DFT results

formula  case  expt.  functional  direction-averaged lattice thermal conductivity at 300 K from the phonon BTE with a machine-learning interatomic potential [W m-1 K-1]  average isotopically pure lattice thermal conductivity at 300 K (BTE, machine-learning potential) [W m-1 K-1]  mean ratio of phonon linewidth to phonon frequency at 300 K from the Boltzmann equation with MLIP force constants [%]  off-diagonal share of the lattice thermal conductivity at 300 K in an MLIP-based BTE calculation [%]  MLIP-BTE ratio of four-phonon to total scattering for heat-conducting modes at T = 300 K [%]  phonon mean free path at which the normalized cumulative κ_L reaches 0.5 (BTE with an MLFF, T = 300 K) [nm]
2H-WS2  temperature: 300  thermal conductivity 53 W/(m K) (bilayer)  Boltzmann equation in PET-MAD, on a structure that the potential relaxed and DFT didn't  95.94  123.87  0.22  0.04  7.2  263.3